DFT (LDA) run on monoclinic GaAlS2Se (Cm), +1.2% uniaxial strain parallel to [010] finished: strain energy = 0.811 meV per atom, uniaxial stress σ (positive in tension) = 1.109 GPa
HISS+SOC run on monoclinic ordered Ta0.5Nb0.5As2 (Cm), [001] axis strained by +3%, remaining dimensions unchanged finished: strain energy = 14.80 meV per atom, uniaxial stress σ (positive in tension) = 8.635 GPa
DFT-PBEsol run on wolframite-type scandium orthotantalate, under biaxial strain of +0.75% in the (010) plane finished: strain energy = 1.295 meV per atom, average of the two in-plane principal stresses (tension taken as positive) = 2.390 GPa
DFT (r2SCAN) run on orthorhombic ordered Ga0.8Al0.2Sb (Imm2), under +4.5% shear between [001] and [010] finished: strain energy = 7.861 meV per atom, shear component of the stress tensor = 1.930 GPa
PET-MAD-S 1.6 (machine-learned potential) run on ScCu4Cd (F-43m), +2.4% biaxial strain in the (110) plane, other dimensions held finished: strain energy = 11.65 meV per atom, average of the two in-plane principal stresses (tension taken as positive) = 5.184 GPa
DFT (r2SCAN) run on rhombohedral K5H4F (R-3m), under +3.6% shear between [0001] and [11-20] finished: strain energy = 1.216 meV per atom, shear component of the stress tensor = 0.500 GPa
GFN1-xTB (tight binding) run on trigonal InGa5As6 (P31m), -1.5% uniaxial strain parallel to [11-20] finished: strain energy = 1.340 meV per atom, uniaxial stress σ (positive in tension) = -1.192 GPa
r2SCAN+D3(BJ) run on rhombohedral InGa3Te2Se2 (R3m), under biaxial strain of -0.5% in the (0001) plane finished: strain energy = 0.421 meV per atom, average of the two in-plane principal stresses (tension taken as positive) = -0.483 GPa
DFT-PBEsol run on monoclinic HfSn2PtS8 (C2/m), under biaxial strain of +3% in the (100) plane finished: strain energy = 7.436 meV per atom, average of the two in-plane principal stresses (tension taken as positive) = 1.696 GPa
PET-OMat-S (machine-learned potential) run on orthorhombic SnGe2N4 (Imma), under biaxial strain of +0.5% in the (010) plane finished: strain energy = 0.733 meV per atom, average of the two in-plane principal stresses (tension taken as positive) = 2.190 GPa
MACE-MPA-0 (machine-learned potential) run on ZnTe (F-43m), +3% shear strain between [001] and [110] finished: strain energy = 2.409 meV per atom, shear component of the stress tensor = 0.860 GPa
optB88-vdW run on α-PbO (P4/nmm), +3% biaxial strain in the (110) plane, other dimensions held finished: strain energy = 8.211 meV per atom, average of the two in-plane principal stresses (tension taken as positive) = 2.247 GPa
DFT-PBEsol run on AlB2-type yttrium disilicide, +1.6% uniaxial strain parallel to [0001] (remark: doubtful) finished: strain energy = 1.846 meV per atom
PET-MAD-S 1.6 (machine-learned potential) run on La2W4SiGe3C2 (I4mm), -1.6% uniaxial strain along [110] finished: strain energy = 5.001 meV per atom, uniaxial stress σ (positive in tension) = -6.096 GPa
SOGGA run on Ag2ZnSnTe4 (I-4), +1.5% biaxial strain in the (001) plane finished: strain energy = 1.883 meV per atom, average of the two in-plane principal stresses (tension taken as positive) = 0.659 GPa
PET-MAD-S 1.6 (machine-learned potential) run on orthorhombic PbSi3CGe3 (Pmm2), under biaxial strain of +2.4% in the (100) plane finished: strain energy = 11.96 meV per atom, average of the two in-plane principal stresses (tension taken as positive) = 3.853 GPa